Simulation summary

r2SCAN+rVV10 with HSE06 band edges gives arsenic incorporated on the sulfur sublattice in r-boron monosulfide (#166) (in the growth limit that most favours this defect) (remark: further charges may be stable) an E<sub>form</sub> at the VBM (q = -1) of 2.07 eV.
r2SCAN+rVV10 with HSE06 band edges predicts that holmium incorporated on the zinc sublattice in BeZnTe<sub>2</sub> (#31) (in the growth limit that most favours this defect) has an E<sub>form</sub> at the VBM (q = 0) of 3.10 eV.